Relaxed structures from a DFT study of an adlayer of atomic H on Al/Cu-terminated η2-CuAl(001) (axes b < c < a)

They can include metastable forms and reference structures, such as a clean host or a free molecule. Learned potentials proposed many of the starting structures, and made any amorphous part.

A slab (Al60Cu55H10), relaxed in rev-vdW-DF2 with the first 80 atoms held:
125
Lattice="11.861 0 0 -5.7262 10.3872 0 0 0 27.5" pbc="T T F"
Al 3.222 1.439 6
Cu 5.719 1.651 6.026
Al -0.295 3.516 6
Cu 2.202 3.728 6.026
Al 8.048 5.594 6
Cu -1.315 5.806 6.026
Al 4.531 7.671 6
Cu 7.028 7.883 6.026
Al 1.013 9.749 6
Cu 3.511 9.961 6.026
Al 8.217 1.863 6.053
Al 4.699 3.94 6.053
Al 1.182 6.018 6.053
Al -2.335 8.095 6.053
Al 6.008 10.173 6.053
Cu 1.074 1.818 7.314
Cu 9.417 3.895 7.314
Cu 5.9 5.973 7.314
Cu 2.382 8.05 7.314
Cu -1.135 10.128 7.314
Cu 10.333 1.429 7.399
Cu 6.815 3.507 7.399
Cu 3.298 5.584 7.399
Cu -0.219 7.662 7.399
Cu -3.737 9.739 7.399
Al 5.745 1.694 8.638
Al 2.228 3.772 8.638
Al -1.29 5.849 8.638
Al 7.054 7.926 8.638
Al 3.536 10.004 8.638
Al 2.954 0.985 8.86
Al -0.563 3.063 8.86
Al 7.78 5.14 8.86
Al 4.263 7.217 8.86
Al 0.745 9.295 8.86
Al 0.163 0.276 9.083
Al 8.507 2.353 9.083
Al 4.989 4.431 9.083
Al 1.472 6.508 9.083
Al -2.046 8.586 9.083
Cu 7.436 0.541 10.321
Cu 3.919 2.618 10.321
Cu 0.401 4.696 10.321
Cu -3.116 6.773 10.321
Cu 5.227 8.851 10.321
Cu 4.834 0.152 10.406
Cu 1.317 2.229 10.406
Cu -2.201 4.307 10.406
Cu 6.143 6.384 10.406
Cu 2.625 8.462 10.406
Al 9.552 0.107 11.668
Cu 0.189 0.319 11.694
Al 2.686 0.531 11.72
Al 6.035 2.185 11.668
Cu 8.532 2.397 11.694
Al -0.832 2.608 11.72
Al 2.517 4.262 11.668
Cu 5.015 4.474 11.694
Al 7.512 4.686 11.72
Al -1 6.34 11.668
Cu 1.497 6.551 11.694
Al 3.995 6.763 11.72
Al -4.518 8.417 11.668
Cu -2.02 8.629 11.694
Al 0.477 8.841 11.72
Cu 7.404 0.486 12.982
Cu 3.886 2.564 12.982
Cu 0.369 4.641 12.982
Cu -3.148 6.718 12.982
Cu 5.195 8.796 12.982
Cu 4.802 0.097 13.067
Cu 1.284 2.175 13.067
Cu -2.233 4.252 13.067
Cu 6.111 6.33 13.067
Cu 2.593 8.407 13.067
Al 0.214 0.362 14.305
Al 8.557 2.44 14.305
Al 5.04 4.517 14.305
Al 1.523 6.595 14.305
Al -1.995 8.672 14.305
Al 2.265 3.842 14.495
Al 7.076 7.983 14.531
Al -1.239 5.899 14.551
Al 3.55 10.075 14.55
Al 2.93 0.988 14.715
Al 5.709 1.634 14.697
Al 7.789 5.186 14.744
Al 0.756 9.299 14.68
Al -0.492 3.099 14.775
Al 4.29 7.26 14.833
Cu 10.272 1.302 16.046
Cu 6.753 3.364 16.012
Cu 3.181 5.426 16.04
Cu -2.858 7.136 16.008
Cu 7.695 1.016 16.124
Cu 4.182 3.02 16.132
Cu 0.641 5.137 16.073
Cu -0.337 7.554 16.054
Cu 5.402 9.258 16.084
Cu -3.792 9.499 16.093
Al 0.61 0.891 17.098
Al 5.376 5.066 17.082
Cu 0.796 9.501 17.112
Cu 3.079 1.082 17.16
Al 8.954 3.102 17.157
Al 1.888 7.306 17.154
Cu -0.434 3.188 17.288
Al 2.02 3.334 17.29
Cu 7.834 5.299 17.255
Cu 4.353 7.34 17.435
Al 6.87 7.551 17.402
Al -1.482 5.539 17.523
Al 3.303 9.855 17.568
Al -1.712 9.107 17.668
Al 5.579 1.41 17.756
H 3.868 0.618 18.434
H 0.687 3.6 18.449
H 0.077 9.986 18.422
H 7.635 6.331 18.495
H 3.088 7.189 18.473
H 5.526 7.721 18.522
H -1.13 6.021 19.004
H 5.933 2.102 19.145
H -2.082 8.545 19.113
H 3.708 10.135 19.09

A slab (Al60Cu55H10), relaxed in rev-vdW-DF2 with the first 80 atoms held:
125
Lattice="11.861 0 0 -5.7262 10.3872 0 0 0 27.5" pbc="T T F"
Al 3.222 1.439 6
Cu 5.719 1.651 6.026
Al -0.295 3.516 6
Cu 2.202 3.728 6.026
Al 8.048 5.594 6
Cu -1.315 5.806 6.026
Al 4.531 7.671 6
Cu 7.028 7.883 6.026
Al 1.013 9.749 6
Cu 3.511 9.961 6.026
Al 8.217 1.863 6.053
Al 4.699 3.94 6.053
Al 1.182 6.018 6.053
Al -2.335 8.095 6.053
Al 6.008 10.173 6.053
Cu 1.074 1.818 7.314
Cu 9.417 3.895 7.314
Cu 5.9 5.973 7.314
Cu 2.382 8.05 7.314
Cu -1.135 10.128 7.314
Cu 10.333 1.429 7.399
Cu 6.815 3.507 7.399
Cu 3.298 5.584 7.399
Cu -0.219 7.662 7.399
Cu -3.737 9.739 7.399
Al 5.745 1.694 8.638
Al 2.228 3.772 8.638
Al -1.29 5.849 8.638
Al 7.054 7.926 8.638
Al 3.536 10.004 8.638
Al 2.954 0.985 8.86
Al -0.563 3.063 8.86
Al 7.78 5.14 8.86
Al 4.263 7.217 8.86
Al 0.745 9.295 8.86
Al 0.163 0.276 9.083
Al 8.507 2.353 9.083
Al 4.989 4.431 9.083
Al 1.472 6.508 9.083
Al -2.046 8.586 9.083
Cu 7.436 0.541 10.321
Cu 3.919 2.618 10.321
Cu 0.401 4.696 10.321
Cu -3.116 6.773 10.321
Cu 5.227 8.851 10.321
Cu 4.834 0.152 10.406
Cu 1.317 2.229 10.406
Cu -2.201 4.307 10.406
Cu 6.143 6.384 10.406
Cu 2.625 8.462 10.406
Al 9.552 0.107 11.668
Cu 0.189 0.319 11.694
Al 2.686 0.531 11.72
Al 6.035 2.185 11.668
Cu 8.532 2.397 11.694
Al -0.832 2.608 11.72
Al 2.517 4.262 11.668
Cu 5.015 4.474 11.694
Al 7.512 4.686 11.72
Al -1 6.34 11.668
Cu 1.497 6.551 11.694
Al 3.995 6.763 11.72
Al -4.518 8.417 11.668
Cu -2.02 8.629 11.694
Al 0.477 8.841 11.72
Cu 7.404 0.486 12.982
Cu 3.886 2.564 12.982
Cu 0.369 4.641 12.982
Cu -3.148 6.718 12.982
Cu 5.195 8.796 12.982
Cu 4.802 0.097 13.067
Cu 1.284 2.175 13.067
Cu -2.233 4.252 13.067
Cu 6.111 6.33 13.067
Cu 2.593 8.407 13.067
Al 0.214 0.362 14.305
Al 8.557 2.44 14.305
Al 5.04 4.517 14.305
Al 1.523 6.595 14.305
Al -1.995 8.672 14.305
Al 5.802 1.785 14.511
Al -1.248 5.895 14.574
Al 7.072 7.939 14.604
Al 3.588 10.057 14.56
Al 2.992 0.995 14.707
Al -0.568 3.075 14.686
Al 2.2 3.713 14.701
Al 7.788 5.152 14.71
Al 4.296 7.247 14.736
Al 0.752 9.375 14.77
Cu 10.311 1.266 16.041
Cu 3.215 5.463 15.957
Cu -0.298 7.558 16.042
Cu -3.882 9.648 16.005
Cu 7.726 0.943 16.059
Cu 6.737 3.344 16.099
Cu 0.674 5.167 16.14
Cu -2.85 7.201 16.087
Cu 5.486 9.235 16.137
Cu 4.174 3.104 16.201
Al 9.017 3.119 17.084
Cu -0.396 3.208 17.117
Al 1.939 7.285 17.111
Al -1.73 9.287 17.108
Cu 2.99 1.17 17.16
Al 5.415 5.149 17.227
Cu 7.888 5.311 17.154
Cu 4.407 7.353 17.237
Al 5.476 1.298 17.297
Cu 0.81 9.473 17.285
Al -1.432 5.587 17.598
Al 3.432 9.695 17.607
Al 0.473 0.831 17.672
Al 7.025 7.749 17.674
Al 2.066 3.531 17.77
H 6.365 0.273 18.445
H 2.197 1.653 18.424
H 0.395 2.863 18.428
H 7.062 5.901 18.356
H 4.791 6.333 18.444
H 0.133 0.328 19.141
H 2.529 4.2 19.141
H -1.128 6.103 19.082
H 3.512 10.343 19.065
H 7.282 8.259 19.161

A slab (Al60Cu55H13), relaxed in rev-vdW-DF2 with the first 80 atoms held:
128
Lattice="11.861 0 0 -5.7262 10.3872 0 0 0 27.5" pbc="T T F"
Al 3.222 1.439 6
Cu 5.719 1.651 6.026
Al -0.295 3.516 6
Cu 2.202 3.728 6.026
Al 8.048 5.594 6
Cu -1.315 5.806 6.026
Al 4.531 7.671 6
Cu 7.028 7.883 6.026
Al 1.013 9.749 6
Cu 3.511 9.961 6.026
Al 8.217 1.863 6.053
Al 4.699 3.94 6.053
Al 1.182 6.018 6.053
Al -2.335 8.095 6.053
Al 6.008 10.173 6.053
Cu 1.074 1.818 7.314
Cu 9.417 3.895 7.314
Cu 5.9 5.973 7.314
Cu 2.382 8.05 7.314
Cu -1.135 10.128 7.314
Cu 10.333 1.429 7.399
Cu 6.815 3.507 7.399
Cu 3.298 5.584 7.399
Cu -0.219 7.662 7.399
Cu -3.737 9.739 7.399
Al 5.745 1.694 8.638
Al 2.228 3.772 8.638
Al -1.29 5.849 8.638
Al 7.054 7.926 8.638
Al 3.536 10.004 8.638
Al 2.954 0.985 8.86
Al -0.563 3.063 8.86
Al 7.78 5.14 8.86
Al 4.263 7.217 8.86
Al 0.745 9.295 8.86
Al 0.163 0.276 9.083
Al 8.507 2.353 9.083
Al 4.989 4.431 9.083
Al 1.472 6.508 9.083
Al -2.046 8.586 9.083
Cu 7.436 0.541 10.321
Cu 3.919 2.618 10.321
Cu 0.401 4.696 10.321
Cu -3.116 6.773 10.321
Cu 5.227 8.851 10.321
Cu 4.834 0.152 10.406
Cu 1.317 2.229 10.406
Cu -2.201 4.307 10.406
Cu 6.143 6.384 10.406
Cu 2.625 8.462 10.406
Al 9.552 0.107 11.668
Cu 0.189 0.319 11.694
Al 2.686 0.531 11.72
Al 6.035 2.185 11.668
Cu 8.532 2.397 11.694
Al -0.832 2.608 11.72
Al 2.517 4.262 11.668
Cu 5.015 4.474 11.694
Al 7.512 4.686 11.72
Al -1 6.34 11.668
Cu 1.497 6.551 11.694
Al 3.995 6.763 11.72
Al -4.518 8.417 11.668
Cu -2.02 8.629 11.694
Al 0.477 8.841 11.72
Cu 7.404 0.486 12.982
Cu 3.886 2.564 12.982
Cu 0.369 4.641 12.982
Cu -3.148 6.718 12.982
Cu 5.195 8.796 12.982
Cu 4.802 0.097 13.067
Cu 1.284 2.175 13.067
Cu -2.233 4.252 13.067
Cu 6.111 6.33 13.067
Cu 2.593 8.407 13.067
Al 0.214 0.362 14.305
Al 8.557 2.44 14.305
Al 5.04 4.517 14.305
Al 1.523 6.595 14.305
Al -1.995 8.672 14.305
Al 5.803 1.775 14.545
Al -1.27 5.892 14.538
Al 7.081 7.957 14.519
Al 2.237 3.8 14.599
Al 3.588 10.027 14.562
Al 7.794 5.151 14.732
Al 2.986 1.045 14.76
Al -0.539 3.116 14.768
Al 4.296 7.262 14.763
Al 0.778 9.395 14.843
Cu -0.306 7.559 15.946
Cu -3.817 9.607 15.892
Cu 10.311 1.274 15.983
Cu 3.179 5.488 15.993
Cu -2.863 7.208 16.064
Cu 7.761 0.899 16.157
Cu 6.731 3.333 16.151
Cu 0.594 5.151 16.162
Cu 5.547 9.233 16.154
Cu 4.126 3.089 16.27
Al -1.721 9.232 17.112
Al 8.933 3.029 17.241
Al 5.4 5.154 17.248
Cu 7.894 5.321 17.191
Al 0.586 0.894 17.251
Cu 3.017 1.112 17.274
Al 5.466 1.272 17.348
Cu -0.487 3.213 17.291
Al 1.818 7.143 17.267
Cu 4.368 7.365 17.282
Cu 0.805 9.42 17.463
Al -1.376 5.807 17.643
Al 7.058 7.826 17.633
Al 2.128 3.733 17.712
Al 3.654 9.931 17.681
H 3.329 8.194 18.145
H 0.682 2.725 18.234
H 8.978 4.857 18.233
H 6.937 6.007 18.24
H 6.367 0.308 18.513
H 1.899 0.841 18.464
H -1.662 3.038 18.45
H 4.774 6.277 18.456
H 1.133 8.157 18.51
H -1.009 6.223 19.143
H 7.269 8.323 19.139
H 9.404 0.085 19.186
H 2.518 4.157 19.205

A slab (Al60Cu55H13), relaxed in rev-vdW-DF2 with the first 80 atoms held:
128
Lattice="11.861 0 0 -5.7262 10.3872 0 0 0 27.5" pbc="T T F"
Al 3.222 1.439 6
Cu 5.719 1.651 6.026
Al -0.295 3.516 6
Cu 2.202 3.728 6.026
Al 8.048 5.594 6
Cu -1.315 5.806 6.026
Al 4.531 7.671 6
Cu 7.028 7.883 6.026
Al 1.013 9.749 6
Cu 3.511 9.961 6.026
Al 8.217 1.863 6.053
Al 4.699 3.94 6.053
Al 1.182 6.018 6.053
Al -2.335 8.095 6.053
Al 6.008 10.173 6.053
Cu 1.074 1.818 7.314
Cu 9.417 3.895 7.314
Cu 5.9 5.973 7.314
Cu 2.382 8.05 7.314
Cu -1.135 10.128 7.314
Cu 10.333 1.429 7.399
Cu 6.815 3.507 7.399
Cu 3.298 5.584 7.399
Cu -0.219 7.662 7.399
Cu -3.737 9.739 7.399
Al 5.745 1.694 8.638
Al 2.228 3.772 8.638
Al -1.29 5.849 8.638
Al 7.054 7.926 8.638
Al 3.536 10.004 8.638
Al 2.954 0.985 8.86
Al -0.563 3.063 8.86
Al 7.78 5.14 8.86
Al 4.263 7.217 8.86
Al 0.745 9.295 8.86
Al 0.163 0.276 9.083
Al 8.507 2.353 9.083
Al 4.989 4.431 9.083
Al 1.472 6.508 9.083
Al -2.046 8.586 9.083
Cu 7.436 0.541 10.321
Cu 3.919 2.618 10.321
Cu 0.401 4.696 10.321
Cu -3.116 6.773 10.321
Cu 5.227 8.851 10.321
Cu 4.834 0.152 10.406
Cu 1.317 2.229 10.406
Cu -2.201 4.307 10.406
Cu 6.143 6.384 10.406
Cu 2.625 8.462 10.406
Al 9.552 0.107 11.668
Cu 0.189 0.319 11.694
Al 2.686 0.531 11.72
Al 6.035 2.185 11.668
Cu 8.532 2.397 11.694
Al -0.832 2.608 11.72
Al 2.517 4.262 11.668
Cu 5.015 4.474 11.694
Al 7.512 4.686 11.72
Al -1 6.34 11.668
Cu 1.497 6.551 11.694
Al 3.995 6.763 11.72
Al -4.518 8.417 11.668
Cu -2.02 8.629 11.694
Al 0.477 8.841 11.72
Cu 7.404 0.486 12.982
Cu 3.886 2.564 12.982
Cu 0.369 4.641 12.982
Cu -3.148 6.718 12.982
Cu 5.195 8.796 12.982
Cu 4.802 0.097 13.067
Cu 1.284 2.175 13.067
Cu -2.233 4.252 13.067
Cu 6.111 6.33 13.067
Cu 2.593 8.407 13.067
Al 0.214 0.362 14.305
Al 8.557 2.44 14.305
Al 5.04 4.517 14.305
Al 1.523 6.595 14.305
Al -1.995 8.672 14.305
Al 5.796 1.811 14.477
Al 2.216 3.78 14.618
Al -1.27 5.901 14.559
Al 7.064 7.925 14.583
Al 3.565 10.024 14.617
Al -0.567 3.094 14.718
Al 7.795 5.152 14.715
Al 4.272 7.24 14.736
Al 0.742 9.354 14.717
Al 3.009 1.014 14.763
Cu 3.167 5.47 16.006
Cu -0.231 7.519 16.008
Cu -3.795 9.574 15.959
Cu 7.705 0.923 16.092
Cu 10.244 1.319 16.093
Cu 6.747 3.338 16.085
Cu 0.629 5.124 16.073
Cu -2.858 7.2 16.068
Cu 5.503 9.242 16.135
Cu 4.115 3.026 16.153
Al 5.377 5.059 17.136
Al -1.633 9.23 17.125
Al 0.549 0.865 17.239
Cu -0.353 3.175 17.159
Cu 7.904 5.275 17.166
Cu 4.402 7.316 17.21
Cu 0.848 9.428 17.189
Cu 3.003 1.122 17.276
Al 5.51 1.3 17.275
H 9.347 4.421 17.499
Al 8.739 2.704 17.614
Al -1.295 5.792 17.586
Al 1.797 7.037 17.627
Al 2.125 3.681 17.724
Al 7.016 7.677 17.727
Al 3.409 9.71 17.728
H 5.263 6.471 18.283
H 3.457 7.901 18.32
H 1.862 1.041 18.445
H 1.696 8.96 18.416
H 0.528 3.113 18.466
H 7.5 6.058 18.481
H 2.756 4.033 19.148
H -1.236 6.077 19.148
H 1.477 6.469 19.082
H 7.17 8.453 19.117
H 8.556 2.485 19.18
H 3.803 10.298 19.153

A slab (Al60Cu55H13), relaxed in rev-vdW-DF2 with the first 80 atoms held:
128
Lattice="11.861 0 0 -5.7262 10.3872 0 0 0 27.5" pbc="T T F"
Al 3.222 1.439 6
Cu 5.719 1.651 6.026
Al -0.295 3.516 6
Cu 2.202 3.728 6.026
Al 8.048 5.594 6
Cu -1.315 5.806 6.026
Al 4.531 7.671 6
Cu 7.028 7.883 6.026
Al 1.013 9.749 6
Cu 3.511 9.961 6.026
Al 8.217 1.863 6.053
Al 4.699 3.94 6.053
Al 1.182 6.018 6.053
Al -2.335 8.095 6.053
Al 6.008 10.173 6.053
Cu 1.074 1.818 7.314
Cu 9.417 3.895 7.314
Cu 5.9 5.973 7.314
Cu 2.382 8.05 7.314
Cu -1.135 10.128 7.314
Cu 10.333 1.429 7.399
Cu 6.815 3.507 7.399
Cu 3.298 5.584 7.399
Cu -0.219 7.662 7.399
Cu -3.737 9.739 7.399
Al 5.745 1.694 8.638
Al 2.228 3.772 8.638
Al -1.29 5.849 8.638
Al 7.054 7.926 8.638
Al 3.536 10.004 8.638
Al 2.954 0.985 8.86
Al -0.563 3.063 8.86
Al 7.78 5.14 8.86
Al 4.263 7.217 8.86
Al 0.745 9.295 8.86
Al 0.163 0.276 9.083
Al 8.507 2.353 9.083
Al 4.989 4.431 9.083
Al 1.472 6.508 9.083
Al -2.046 8.586 9.083
Cu 7.436 0.541 10.321
Cu 3.919 2.618 10.321
Cu 0.401 4.696 10.321
Cu -3.116 6.773 10.321
Cu 5.227 8.851 10.321
Cu 4.834 0.152 10.406
Cu 1.317 2.229 10.406
Cu -2.201 4.307 10.406
Cu 6.143 6.384 10.406
Cu 2.625 8.462 10.406
Al 9.552 0.107 11.668
Cu 0.189 0.319 11.694
Al 2.686 0.531 11.72
Al 6.035 2.185 11.668
Cu 8.532 2.397 11.694
Al -0.832 2.608 11.72
Al 2.517 4.262 11.668
Cu 5.015 4.474 11.694
Al 7.512 4.686 11.72
Al -1 6.34 11.668
Cu 1.497 6.551 11.694
Al 3.995 6.763 11.72
Al -4.518 8.417 11.668
Cu -2.02 8.629 11.694
Al 0.477 8.841 11.72
Cu 7.404 0.486 12.982
Cu 3.886 2.564 12.982
Cu 0.369 4.641 12.982
Cu -3.148 6.718 12.982
Cu 5.195 8.796 12.982
Cu 4.802 0.097 13.067
Cu 1.284 2.175 13.067
Cu -2.233 4.252 13.067
Cu 6.111 6.33 13.067
Cu 2.593 8.407 13.067
Al 0.214 0.362 14.305
Al 8.557 2.44 14.305
Al 5.04 4.517 14.305
Al 1.523 6.595 14.305
Al -1.995 8.672 14.305
Al 5.785 1.771 14.526
Al -1.29 5.884 14.538
Al 7.07 7.978 14.535
Al 2.236 3.838 14.581
Al 3.559 10.037 14.58
Al 4.283 7.261 14.723
Al 3.025 1.067 14.844
Al -0.537 3.124 14.765
Al 7.778 5.169 14.769
Al 0.78 9.345 14.762
Cu -0.309 7.522 15.909
Cu 10.308 1.293 15.972
Cu -3.79 9.619 15.952
Cu 6.737 3.326 16.071
Cu 3.207 5.483 16.056
Cu -2.911 7.2 16.122
Cu 5.528 9.301 16.12
Cu 7.746 0.93 16.241
Cu 4.102 3.079 16.173
Cu 0.594 5.17 16.177
Al -1.633 9.202 17.101
Al 8.939 3.023 17.223
Al 5.403 5.158 17.23
Cu 4.357 7.419 17.189
Al 0.556 0.888 17.275
Al 5.527 1.253 17.336
Cu -0.486 3.224 17.286
Cu 7.847 5.304 17.276
Al 1.837 7.199 17.262
Cu 0.825 9.412 17.275
Cu 3.041 1.111 17.457
Al 6.964 7.822 17.63
Al 2.089 3.816 17.701
Al -1.353 5.84 17.685
Al 3.538 9.889 17.669
H 0.711 2.69 18.172
H 9.031 4.895 18.227
H 3.368 8.09 18.223
H 5.357 6.853 18.261
H -1.65 3.039 18.445
H 6.715 5.196 18.443
H 1.794 0.786 18.512
H 4.243 1.597 18.493
H 1.148 8.314 18.471
H 7.279 8.214 19.147
H 9.463 0.008 19.174
H 2.527 4.074 19.215
H -0.968 6.268 19.177

A slab (Al60Cu55H13), relaxed in rev-vdW-DF2 with the first 80 atoms held:
128
Lattice="11.861 0 0 -5.7262 10.3872 0 0 0 27.5" pbc="T T F"
Al 3.222 1.439 6
Cu 5.719 1.651 6.026
Al -0.295 3.516 6
Cu 2.202 3.728 6.026
Al 8.048 5.594 6
Cu -1.315 5.806 6.026
Al 4.531 7.671 6
Cu 7.028 7.883 6.026
Al 1.013 9.749 6
Cu 3.511 9.961 6.026
Al 8.217 1.863 6.053
Al 4.699 3.94 6.053
Al 1.182 6.018 6.053
Al -2.335 8.095 6.053
Al 6.008 10.173 6.053
Cu 1.074 1.818 7.314
Cu 9.417 3.895 7.314
Cu 5.9 5.973 7.314
Cu 2.382 8.05 7.314
Cu -1.135 10.128 7.314
Cu 10.333 1.429 7.399
Cu 6.815 3.507 7.399
Cu 3.298 5.584 7.399
Cu -0.219 7.662 7.399
Cu -3.737 9.739 7.399
Al 5.745 1.694 8.638
Al 2.228 3.772 8.638
Al -1.29 5.849 8.638
Al 7.054 7.926 8.638
Al 3.536 10.004 8.638
Al 2.954 0.985 8.86
Al -0.563 3.063 8.86
Al 7.78 5.14 8.86
Al 4.263 7.217 8.86
Al 0.745 9.295 8.86
Al 0.163 0.276 9.083
Al 8.507 2.353 9.083
Al 4.989 4.431 9.083
Al 1.472 6.508 9.083
Al -2.046 8.586 9.083
Cu 7.436 0.541 10.321
Cu 3.919 2.618 10.321
Cu 0.401 4.696 10.321
Cu -3.116 6.773 10.321
Cu 5.227 8.851 10.321
Cu 4.834 0.152 10.406
Cu 1.317 2.229 10.406
Cu -2.201 4.307 10.406
Cu 6.143 6.384 10.406
Cu 2.625 8.462 10.406
Al 9.552 0.107 11.668
Cu 0.189 0.319 11.694
Al 2.686 0.531 11.72
Al 6.035 2.185 11.668
Cu 8.532 2.397 11.694
Al -0.832 2.608 11.72
Al 2.517 4.262 11.668
Cu 5.015 4.474 11.694
Al 7.512 4.686 11.72
Al -1 6.34 11.668
Cu 1.497 6.551 11.694
Al 3.995 6.763 11.72
Al -4.518 8.417 11.668
Cu -2.02 8.629 11.694
Al 0.477 8.841 11.72
Cu 7.404 0.486 12.982
Cu 3.886 2.564 12.982
Cu 0.369 4.641 12.982
Cu -3.148 6.718 12.982
Cu 5.195 8.796 12.982
Cu 4.802 0.097 13.067
Cu 1.284 2.175 13.067
Cu -2.233 4.252 13.067
Cu 6.111 6.33 13.067
Cu 2.593 8.407 13.067
Al 0.214 0.362 14.305
Al 8.557 2.44 14.305
Al 5.04 4.517 14.305
Al 1.523 6.595 14.305
Al -1.995 8.672 14.305
Al 5.803 1.775 14.542
Al -1.286 5.928 14.513
Al 7.066 7.963 14.54
Al 2.249 3.755 14.616
Al 3.535 10.022 14.621
Al 7.789 5.166 14.725
Al 0.751 9.345 14.692
Al 3.012 1.05 14.797
Al -0.546 3.107 14.768
Al 4.284 7.25 14.768
Cu -3.797 9.597 15.943
Cu 10.312 1.293 16.005
Cu 0.54 5.095 15.987
Cu 3.158 5.464 15.986
Cu -0.257 7.531 15.997
Cu 6.721 3.374 16.109
Cu -2.866 7.217 16.067
Cu 4.119 3.07 16.211
Cu 5.505 9.245 16.18
Cu 7.774 0.976 16.283
Al -1.634 9.18 17.148
Al 0.569 0.926 17.203
Al 8.945 3.085 17.242
Al 5.361 5.165 17.232
Cu 7.864 5.341 17.186
Cu 0.864 9.411 17.179
Cu 3.026 1.016 17.35
Al 5.526 1.212 17.261
Cu 4.332 7.368 17.288
Cu -0.439 3.261 17.355
Al 1.759 7.069 17.361
Al -1.426 5.778 17.582
Al 7.029 7.852 17.657
Al 3.522 9.888 17.714
H 4.091 2.197 17.853
Al 1.909 4.455 18.056
H 3.155 8.076 18.149
H 8.891 4.8 18.248
H 6.932 6.063 18.226
H 0.731 3.181 18.443
H 1.792 1.015 18.453
H 10.19 3.017 18.456
H 4.781 6.301 18.463
H 1.522 6.091 18.756
H 2.998 4.032 19.145
H -1.064 6.12 19.1
H 7.246 8.354 19.16
H 3.752 10.348 19.227

A slab (Al60Cu55H15), relaxed in rev-vdW-DF2 with the first 80 atoms held:
130
Lattice="11.861 0 0 -5.7262 10.3872 0 0 0 27.5" pbc="T T F"
Al 3.222 1.439 6
Cu 5.719 1.651 6.026
Al -0.295 3.516 6
Cu 2.202 3.728 6.026
Al 8.048 5.594 6
Cu -1.315 5.806 6.026
Al 4.531 7.671 6
Cu 7.028 7.883 6.026
Al 1.013 9.749 6
Cu 3.511 9.961 6.026
Al 8.217 1.863 6.053
Al 4.699 3.94 6.053
Al 1.182 6.018 6.053
Al -2.335 8.095 6.053
Al 6.008 10.173 6.053
Cu 1.074 1.818 7.314
Cu 9.417 3.895 7.314
Cu 5.9 5.973 7.314
Cu 2.382 8.05 7.314
Cu -1.135 10.128 7.314
Cu 10.333 1.429 7.399
Cu 6.815 3.507 7.399
Cu 3.298 5.584 7.399
Cu -0.219 7.662 7.399
Cu -3.737 9.739 7.399
Al 5.745 1.694 8.638
Al 2.228 3.772 8.638
Al -1.29 5.849 8.638
Al 7.054 7.926 8.638
Al 3.536 10.004 8.638
Al 2.954 0.985 8.86
Al -0.563 3.063 8.86
Al 7.78 5.14 8.86
Al 4.263 7.217 8.86
Al 0.745 9.295 8.86
Al 0.163 0.276 9.083
Al 8.507 2.353 9.083
Al 4.989 4.431 9.083
Al 1.472 6.508 9.083
Al -2.046 8.586 9.083
Cu 7.436 0.541 10.321
Cu 3.919 2.618 10.321
Cu 0.401 4.696 10.321
Cu -3.116 6.773 10.321
Cu 5.227 8.851 10.321
Cu 4.834 0.152 10.406
Cu 1.317 2.229 10.406
Cu -2.201 4.307 10.406
Cu 6.143 6.384 10.406
Cu 2.625 8.462 10.406
Al 9.552 0.107 11.668
Cu 0.189 0.319 11.694
Al 2.686 0.531 11.72
Al 6.035 2.185 11.668
Cu 8.532 2.397 11.694
Al -0.832 2.608 11.72
Al 2.517 4.262 11.668
Cu 5.015 4.474 11.694
Al 7.512 4.686 11.72
Al -1 6.34 11.668
Cu 1.497 6.551 11.694
Al 3.995 6.763 11.72
Al -4.518 8.417 11.668
Cu -2.02 8.629 11.694
Al 0.477 8.841 11.72
Cu 7.404 0.486 12.982
Cu 3.886 2.564 12.982
Cu 0.369 4.641 12.982
Cu -3.148 6.718 12.982
Cu 5.195 8.796 12.982
Cu 4.802 0.097 13.067
Cu 1.284 2.175 13.067
Cu -2.233 4.252 13.067
Cu 6.111 6.33 13.067
Cu 2.593 8.407 13.067
Al 0.214 0.362 14.305
Al 8.557 2.44 14.305
Al 5.04 4.517 14.305
Al 1.523 6.595 14.305
Al -1.995 8.672 14.305
Al -1.263 5.883 14.513
Al 7.058 7.962 14.535
Al 5.779 1.758 14.567
Al 2.21 3.83 14.558
Al 3.625 10 14.585
Al 7.778 5.153 14.744
Al 3.001 1.058 14.826
Al -0.546 3.106 14.769
Al 4.328 7.274 14.8
Al 0.792 9.377 14.816
Cu -0.301 7.544 15.91
Cu -3.801 9.603 15.928
Cu 10.317 1.253 16.016
Cu 3.175 5.493 15.972
Cu -2.857 7.158 16.008
Cu 7.738 0.916 16.128
Cu 4.063 3.068 16.135
Cu 6.695 3.326 16.182
Cu 0.584 5.159 16.16
Cu 5.577 9.212 16.299
Al -1.702 9.161 17.11
Al 0.587 0.953 17.242
Cu 7.851 5.328 17.215
Al 8.913 3.044 17.261
Cu -0.511 3.239 17.287
Al 5.324 5.028 17.316
Al 1.775 7.117 17.302
Cu 3.034 1.089 17.434
Al 5.491 1.279 17.389
Cu 4.287 7.281 17.382
Cu 0.77 9.408 17.428
Al -1.418 5.777 17.622
Al 2.12 3.795 17.669
H 5.696 8.251 17.718
Al 3.455 9.915 17.659
Al 7.471 7.859 17.833
H 0.698 2.763 18.193
H 6.914 6.148 18.201
H 3.266 8.153 18.219
H 8.9 4.794 18.27
H 6.291 0.199 18.534
H 1.782 0.808 18.499
H 4.171 1.473 18.536
H -1.655 3.045 18.46
H 4.698 6.065 18.533
H 1.06 8.153 18.5
H -1.079 6.228 19.119
H 9.359 0.03 19.168
H 2.591 4.093 19.169
H -4.017 8.355 19.306
